Computed values

Calculations on Pt6Co5Si in Cmmm with HISS yield a density of states within about 0.4 eV of the Fermi level of 0.252 states/eV per atom, a spin polarisation near the Fermi level of -21.42 % and a largest spin moment on one atom of 2.477 μB.
With optPBE-vdW, we obtain for In5GaN5As in Cm (+2% equibiaxial strain in (001), other strain components zero) a density of states within about 0.4 eV of the Fermi level of 0.072 states/eV per atom.
Calculations on MnFeCd in Pnma with DFT-PBEsol yield a density of states within about 0.4 eV of the Fermi level of 0.968 states/eV per atom, a spin polarisation near the Fermi level of -34.39 %, a shear modulus (Hill average) of 34.04 GPa, a Young's modulus (Hill average) of 91.35 GPa, a largest spin moment on one atom of 3.181 μB and a Poisson's ratio (Hill average) of 0.342.
Calculations on SrCa3Pt2Pd in R-3m (R-3m-ordered, unlike-pair fraction 50%) with DFT-r2SCAN yield a density of states within about 0.4 eV of the Fermi level of 0.308 states/eV per atom and an energy relative to the R3m order with 50% unlike pairs of 0.314 meV/atom.
Calculations on Cr4Al23 in P6_3/mmc with DFT-HSE06 yield a density of states within about 0.4 eV of the Fermi level of 0.334 states/eV per atom.
Calculations on In3N2Sb in P31m (uniaxially strained by +2% along [0001], zero transverse strain) with DFT-PBEsol yield a density of states within about 0.4 eV of the Fermi level of 0.238 states/eV per atom, an energy relative to the unstrained cell of 3.515 meV/atom and a uniaxial stress, positive in tension of 2.801 GPa.
Calculations on lanthanum chromate(V) in I4_1/a (FM) with PBEsol+SOC yield a density of states within about 0.4 eV of the Fermi level of 0.393 states/eV per atom, a largest spin moment on one atom of 0.903 μB and a largest orbital moment on one atom, in size of 0.009 μB.
Calculations on ordered WVS2.5Te1.5 in Pm (under biaxial strain of -0.75% in the (100) plane) with rev-vdW-DF2 yield a density of states within about 0.4 eV of the Fermi level of 0.577 states/eV per atom, an energy relative to the unstrained cell of 0.821 meV/atom and a mean in-plane stress, positive in tension of -0.753 GPa.
Calculations on Ti2Co3NiAl10 in Amm2 with r2SCAN+rVV10 yield a density of states within about 0.4 eV of the Fermi level of 0.416 states/eV per atom.
With PBEsol+SOC, we obtain for CoNiAgAl3 in I4/mmm (I4/mmm-ordered, unlike-pair fraction 80%) a density of states within about 0.4 eV of the Fermi level of 0.491 states/eV per atom.
With vdW-DF-cx, we obtain for Sr2Cr3As2O2 in I4/mmm (no spin) a density of states within about 0.4 eV of the Fermi level of 1.008 states/eV per atom.
Calculations on ordered MoReS3.5Se0.5 in P3m1 (pressure: 1.5 GPa) with HSE06+D3(BJ) yield a density of states within about 0.4 eV of the Fermi level of 0.371 states/eV per atom.
With LAK, we obtain for CoPt2Ni3Si6 in P4mm (+1% uniaxial strain along [110]) a density of states within about 0.4 eV of the Fermi level of 0.230 states/eV per atom.
With LAK, we obtain for Pt4NiAg in P4/mmm (FM) a density of states within about 0.4 eV of the Fermi level of 0.752 states/eV per atom, a spin polarisation near the Fermi level of -23.03 % and a largest spin moment on one atom of 1.152 μB.
With mTASK, we obtain for As in Imma a density of states within about 0.4 eV of the Fermi level of 0.075 states/eV per atom.
With DFT-r2SCAN, we obtain for CoPdB2 in P21/c (+2% uniaxial strain along [010], other dimensions held) a density of states within about 0.4 eV of the Fermi level of 0.462 states/eV per atom.
Calculations on WFeRu6 in P4/mmm (strained +1.12% in shear between [001] and [110]) with DFT-r2SCAN (remark: not the ground state) yield a density of states within about 0.4 eV of the Fermi level of 1.102 states/eV per atom, a largest spin moment on one atom of 2.942 μB, an energy relative to the unstrained cell of 1.020 meV/atom and a shear stress of 2.134 GPa.
With DFT (LDA), we obtain for NiWSe4 in P2/c (+1.5% uniaxial strain along [100]) a density of states within about 0.4 eV of the Fermi level of 0.668 states/eV per atom.
Calculations on Pt3ZrTeSe7 in P3m1 (pressure: 1 GPa) with DFT-r2SCAN yield a density of states within about 0.4 eV of the Fermi level of 0.259 states/eV per atom.
With PBEsol+SOC, we obtain for FeGa4 in P4/mmm a density of states within about 0.4 eV of the Fermi level of 0.620 states/eV per atom, a largest spin moment on one atom of 1.417 μB and a largest orbital moment on one atom, in size of 0.054 μB.
Calculations on MnPb2 in I4/mcm with optPBE-vdW (remark: not the ground state) yield a density of states within about 0.4 eV of the Fermi level of 0.771 states/eV per atom, a spin polarisation near the Fermi level of -25.65 % and a largest spin moment on one atom of 3.123 μB.
Calculations on NbCu2CoAl2 in Pmma ([010] axis strained uniaxially by -1%) with DFT-PBEsol yield a density of states within about 0.4 eV of the Fermi level of 0.560 states/eV per atom, an energy relative to the unstrained cell of 0.335 meV/atom and a uniaxial stress, positive in tension of -0.810 GPa.
Calculations on Sr3FeNb2O9 in P-3m1 with DFT-r2SCAN (remark: doubtful) yield a density of states within about 0.4 eV of the Fermi level of 0.158 states/eV per atom.
With rVV10, we obtain for Ta5Mo3N8 in Amm2 a density of states within about 0.4 eV of the Fermi level of 0.414 states/eV per atom.
With DFT-r2SCAN, we obtain for LaMnPtGe2 in I-4m2 a density of states within about 0.4 eV of the Fermi level of 0.381 states/eV per atom and a largest spin moment on one atom of 3.934 μB.
Calculations on cubic spinel MgMn2O4 in Fd-3m with DFT-PBEsol yield a density of states within about 0.4 eV of the Fermi level of 0.699 states/eV per atom, a spin polarisation near the Fermi level of 54.31 % and a largest spin moment on one atom of 3.477 μB.
With DFT-PBEsol, we obtain for Pt3Ni5Ge3Si5 in Cm (at 6 GPa) a density of states within about 0.4 eV of the Fermi level of 0.297 states/eV per atom.
With DFT-PBEsol, we obtain for Ag3AuIn8 in I4/m (remark: doubtful) a density of states within about 0.4 eV of the Fermi level of 0.357 states/eV per atom.
Calculations on PdGe2 in Cmce ([001] axis strained uniaxially by +3%) with DFT-HSE06 yield a density of states within about 0.4 eV of the Fermi level of 0.306 states/eV per atom, an energy relative to the unstrained cell of 6.373 meV/atom and a uniaxial stress, positive in tension of 3.765 GPa.
With DFT-PBEsol, we obtain for YZr4O10 in I4/m (strained +1.5% in shear between [110] and [001]) a density of states within about 0.4 eV of the Fermi level of 0.511 states/eV per atom, an energy relative to the unstrained cell of 0.507 meV/atom and a shear stress of 0.968 GPa.
With DFT (LDA), we obtain for Ba2Ni3PtP8 in P-4m2 a density of states within about 0.4 eV of the Fermi level of 0.363 states/eV per atom.
Calculations on lanthanum copper oxide in Cmce (strained +2.25% in shear between [001] and [100]) with AM05 yield a density of states within about 0.4 eV of the Fermi level of 0.167 states/eV per atom.